Computed values

| Crystal | Symmetry | Case | Functional | Ionization potential [eV] |
|---|---|---|---|---|
| Ca8Hf3GeO16 | P21/m | (21-1) surface | r2SCAN meta-GGA | 4.6 |